- LuOF [Pnma, orthorhombic]: PET-OMAD-S (machine-learned potential) (remark: doubtful: it relaxed to a cell whose proportions differ from the given one's by over 8%; without LO-TO splitting) highest-frequency Γ mode without LO–TO splitting 477 cm^-1